DFT results

GAM predicts that Hg at the Zn position (Hg_Zn) (site 1 of 2) in ScZn₄Zr₅ (P4/mmm) (1 in 16) has a density of electronic states g(E) within roughly 0.4 eV on either side of the Fermi level of 0.814 states/eV per atom.
r2SCAN gives AgS₂ (Pa3̄) a density of electronic states g(E) within roughly 0.4 eV on either side of the Fermi level of 0.460 states/eV per atom.
AM05 gives Ag substituting for Ru in RuCuAl4 (I4/mmm) (1 in 4) a density of electronic states g(E) within roughly 0.4 eV on either side of the Fermi level of 0.402 states/eV per atom.
r2SCAN+rVV10 predicts that Co at the Ir position (Co_Ir) in Ir₂TaZr (P4/mmm) (1 in 16) has a density of electronic states g(E) within roughly 0.4 eV on either side of the Fermi level of 0.670 states/eV per atom.
r2SCAN+D3(BJ)+SOC gives a neutral Al-on-Cu antisite (Al_Cu) in AgAl₂Cu₂Pt₃ (Pmmm) (32-atom cell) a density of electronic states g(E) within roughly 0.4 eV on either side of the Fermi level of 0.270 states/eV per atom.
optB86b-vdW predicts that AgCu₄Hf₄Pd₃ (I4mm) has a density of electronic states g(E) within roughly 0.4 eV on either side of the Fermi level of 0.423 states/eV per atom.
r2SCAN-L predicts that TaNb5C3Se6 (Cm) has a density of electronic states g(E) within roughly 0.4 eV on either side of the Fermi level of 0.260 states/eV per atom.
vdW-DF-cx predicts that MoPt2Si3 (Pmc21) has a density of electronic states g(E) within roughly 0.4 eV on either side of the Fermi level of 0.215 states/eV per atom.
r2SCAN+SOC predicts that CuIr₂MgSc₄ (R3̄m) has a density of electronic states g(E) within roughly 0.4 eV on either side of the Fermi level of 0.594 states/eV per atom.
LDA predicts that ZrV4Mo (F-43m) has a density of electronic states g(E) within roughly 0.4 eV on either side of the Fermi level of 1.331 states/eV per atom.
r2SCAN+SOC predicts that Si at the C position (Si_C) (site 3 of 3) in C₃NbTaW₂ (R3m) (1 in 12) has a density of electronic states g(E) within roughly 0.4 eV on either side of the Fermi level of 0.424 states/eV per atom.
HSE06 predicts that AuIn₃Sr₂ (Cm) has a density of electronic states g(E) within roughly 0.4 eV on either side of the Fermi level of 0.398 states/eV per atom.
BEEF-vdW gives Sn at the As position (Sn_As) in AsPd₂Te (P2₁/c) (1 in 8) a density of electronic states g(E) within roughly 0.4 eV on either side of the Fermi level of 0.466 states/eV per atom.
PBEsol predicts that a 2D sheet of NbS₂Te₂W has a density of electronic states g(E) within roughly 0.4 eV on either side of the Fermi level of 0.553 states/eV per atom.
PBEsol predicts that FeSi2 (P4/mmm) has a density of electronic states g(E) within roughly 0.4 eV on either side of the Fermi level of 0.407 states/eV per atom.
r2SCAN gives Cd at the Ga position (Cd_Ga) in Co₄GaLa (P6̄m2) (1 in 6) a density of electronic states g(E) within roughly 0.4 eV on either side of the Fermi level of 0.863 states/eV per atom, a DOS spin polarization near E_F of -49.86 %, a net spin magnetic moment per cell of 34.89 μB and a maximum site-projected spin moment of 1.830 μB.